{"compound": "Cs2GeP2", "space_group": "Ibam", "system": "-1.2% biaxial strain in the (100) plane", "method": "PET-MAD-S 1.6 (machine-learned potential)", "lowest Γ-point phonon frequency excluding acoustic modes (imaginary reported as negative) [1/cm]": 42.47}
{"compound": "H4NBr phase III", "system": "uniaxial [100] strain of -0.75%", "method": "B3LYP", "remark": "doubtful: the step to a band edge, which was taken from another method's bands, may not hold here", "calculated electronic band gap [eV]": 5.91}
{"compound": "WRu2Ir", "space_group": "No. 40", "method": "r²SCAN", "average volume per atom [Å³ per atom]": 14.2}
{"compound": "TiSiO4", "space_group": "No. 82", "system": "(001) in-plane biaxial strain of -1.5%", "method": "rigid-ion Morse (force field)", "average volume per atom [Å³ per atom]": 19.8}